Calculated properties

With HSE06+D3, we obtain for C<sub>2</sub>H<sub>4</sub>P<sub>4</sub> (space group Cc) a V/N of 17.8 Å³/atom.